DFT results

ordered WS₁.₅Se₀.₅ in Cm, nanosheet, 2 layers / HSE06@PBE / calculated VBM–CBM gap 1.73 eV
NaCl, neutral Cuᵢ center, 32-atom cell, Na-rich / GGA-PBE / formation energy E_f 4.02 eV